First-principles data

CaBe2Ge2-type SmNi2As2 | isotropic Eliashberg theory in PBEsol | superconducting temperature by isotropic Eliashberg theory: 0.2 K
Sr2Ho3Se6 in No. 12 | isotropic Eliashberg theory in r²SCAN | superconducting temperature by isotropic Eliashberg theory: 0.0 K